Calculated properties

[HSE06 without spin-orbit coupling, at 300 K] Ca5Au2N4 [P4/ncc], carriers: electrons: electron density-of-states effective mass (HSE06 without spin-orbit coupling) = 1.61 m₀
[HSE06 without spin-orbit coupling, at 300 K] BiTa2O6F [Imma], carriers: electrons: electron density-of-states effective mass (HSE06 without spin-orbit coupling) = 0.62 m₀